Calculated properties

crystal, space group, system, functional, remark, electron effective mass [electron masses], observed
rhombohedral InGaZnO4, "R3m, #160", -, GGA-PBEsol, -, 0.19, InGaZnO4 (amorphous): electron mass = 0.34 m_e
Na6S5O, P31m, +3.6% biaxial strain in the (0001) plane, mBJ, -, 0.43, -
monoclinic ordered Ge0.4Si0.6, "Cm, #8", ε_biax = -1% in the (010) plane, GGA-PBEsol, doubtful: the gap is so narrow that the bands may be inverted, 0.27, -
InAl3P4, P3m1, +1% biaxial strain in the (11-20) plane, GGA-PBE, -, 0.42, -
tetragonal Rb2SnBrClI4, "I4mm, #107", cell parameters taken from Cs2SnBrClI4, GGA-PBEsol, doubtful: the gap is so narrow that the bands may be inverted, 0.25, -
rock-salt PbTe, "Fm-3m, #225", -, GGA-PBEsol, -, 0.13, "electron mass = 0.21 m_e (halite, density-of-states)"
orthorhombic ordered Sn0.25Ge0.5Si0.25O2, "Pmmm, #47", -, GGA-PBEsol, -, 0.22, -
MoWO6, Amm2, +0.8% biaxial strain in the (001) plane, GGA-PBEsol, -, 0.41, -